Crystal & Space group & Functional & Result \\
\hline
Ba3AgTe2O9 & P-3m1 & r2SCAN & unscreened plasma frequency 2.63 eV; Fermi velocity v$_{F}$ (rms) 8.29 ×10⁵ m/s; ρ·λ 59.2 ×10⁻¹⁶ Ω m²; lowest free-carrier plasma energy 1.60 eV; largest intraband plasma frequency 3.01 eV; ρλ product along the best axis 44.9 ×10⁻¹⁶ Ω m² \\
Co3 Hf4 Ni1 & #166 & r2SCAN & Bader partial charge averaged over Hf sites 1.36 e; Bader partial charge averaged over Co sites -1.35 e; Bader partial charge averaged over Ni sites -1.39 e \\
Mo1 Rh3 V2 & #123 & r2SCAN & real part of the dielectric function at 633 nm 0.61; ε$_{2}$ at 633 nm 45 \\
La1 O1 Ru1 Sb1 & #129 & r2SCAN & shear modulus G 42.2 GPa; Young's modulus of elasticity 109 GPa; Poisson's ratio ν 0.29; density 7.76 g/cm³; bulk modulus −V(∂P/∂V) 83.4 GPa; universal anisotropy index (5G_V/G$_{R}$ + K$_{V}$/K$_{R}$ − 6) 0.84 \\